r2SCAN gives the V-Tc-Al compound V3Tc2Al [Cmmm] a shear modulus of 96 GPa and a Young's modulus of 249 GPa.